DFT results

Ni4Al (space group C2/m) by HSE06 hybrid DFT → DOS near E<sub>F</sub> (about ±0.4 eV) 0.688 states/eV per atom
tetragonal MgY<sub>2</sub>Pd<sub>3</sub>Al<sub>4</sub> (space group P-4m2), neutral vacant Pd site (8-fold site), 40-atom host supercell, chemical potentials taken from the elemental phases by vdW-DF-cx (remark: doubtful: it includes the strain energy of another functional's geometry) → defect formation energy 2.62 eV